tetragonal AsZr3 in P4_2/n / r2SCAN meta-GGA / worst-axis resistivity scaling figure of merit ρ0 × λ 44.8 ×10⁻¹⁶ Ω m²
ZrNiIr in P63/mmc / r2SCAN meta-GGA / worst-axis resistivity scaling figure of merit ρ0 × λ 14.0 ×10⁻¹⁶ Ω m²
rhombohedral AgS6Ti3 in R-3 / r2SCAN meta-GGA / worst-axis resistivity scaling figure of merit ρ0 × λ 104 ×10⁻¹⁶ Ω m²
orthorhombic MgSn3Y in Pbcm / r2SCAN meta-GGA / worst-axis resistivity scaling figure of merit ρ0 × λ 27.9 ×10⁻¹⁶ Ω m²
orthorhombic AgAuSe4Sn2 in Fmm2 / r2SCAN+rVV10 / worst-axis resistivity scaling figure of merit ρ0 × λ 364 ×10⁻¹⁶ Ω m²
Hf6PdTe2 in P-62m / r2SCAN meta-GGA / worst-axis resistivity scaling figure of merit ρ0 × λ 133 ×10⁻¹⁶ Ω m²
Sr3PdCu3 in C2/m / r2SCAN meta-GGA / worst-axis resistivity scaling figure of merit ρ0 × λ 35.9 ×10⁻¹⁶ Ω m²
monoclinic BiC4Ti8 in C2/m / r2SCAN meta-GGA / worst-axis resistivity scaling figure of merit ρ0 × λ 38.6 ×10⁻¹⁶ Ω m²
Sc2ZnSn in P4/mmm / r2SCAN meta-GGA / worst-axis resistivity scaling figure of merit ρ0 × λ 20.7 ×10⁻¹⁶ Ω m²
tetragonal Al2Cu2Hf2NiPd in P-4m2 / r2SCAN meta-GGA / worst-axis resistivity scaling figure of merit ρ0 × λ 17.3 ×10⁻¹⁶ Ω m²
tetragonal BiY2 in I4/mmm / r2SCAN+rVV10 / worst-axis resistivity scaling figure of merit ρ0 × λ 34.2 ×10⁻¹⁶ Ω m² / spin polarization P of the electric current 32 %
monoclinic AsSbSe2Sn4 in P2/m / r2SCAN+rVV10 / worst-axis resistivity scaling figure of merit ρ0 × λ 13.1 ×10⁻¹⁶ Ω m²
tetragonal Mo5Nb4Zr in P4/mmm / r2SCAN meta-GGA / worst-axis resistivity scaling figure of merit ρ0 × λ 9.46 ×10⁻¹⁶ Ω m²
orthorhombic PrPt in Pnma / r2SCAN meta-GGA / worst-axis resistivity scaling figure of merit ρ0 × λ 26.0 ×10⁻¹⁶ Ω m²
monoclinic Al2GaLa8 in C2/m / r2SCAN meta-GGA / worst-axis resistivity scaling figure of merit ρ0 × λ 30.8 ×10⁻¹⁶ Ω m²
tetragonal Ga2MgSc in P4/mmm / r2SCAN meta-GGA / worst-axis resistivity scaling figure of merit ρ0 × λ 15.2 ×10⁻¹⁶ Ω m²
hexagonal Ba2CuRh in P6_3/mmc / r2SCAN+rVV10 / worst-axis resistivity scaling figure of merit ρ0 × λ 65.2 ×10⁻¹⁶ Ω m²
tetragonal AgGe2LaPd in I-4m2 / r2SCAN meta-GGA / worst-axis resistivity scaling figure of merit ρ0 × λ 17.9 ×10⁻¹⁶ Ω m²
Ti6CuZn5 in Cmmm / r2SCAN meta-GGA / worst-axis resistivity scaling figure of merit ρ0 × λ 72.5 ×10⁻¹⁶ Ω m²
ZrTe in P-6m2 / r2SCAN meta-GGA / worst-axis resistivity scaling figure of merit ρ0 × λ 175 ×10⁻¹⁶ Ω m²
trigonal Co2Ga2LaY in P-3m1 / r2SCAN meta-GGA / worst-axis resistivity scaling figure of merit ρ0 × λ 23.3 ×10⁻¹⁶ Ω m²
tetragonal Y2ZnZr in P4/mmm / r2SCAN meta-GGA / worst-axis resistivity scaling figure of merit ρ0 × λ 39.8 ×10⁻¹⁶ Ω m²
tetragonal FeHfMnNb in P4mm / r2SCAN meta-GGA / worst-axis resistivity scaling figure of merit ρ0 × λ 31.4 ×10⁻¹⁶ Ω m²
Ni2FeAl in I4/mmm / r2SCAN meta-GGA / worst-axis resistivity scaling figure of merit ρ0 × λ 8.34 ×10⁻¹⁶ Ω m² / spin polarization P of the electric current 82 %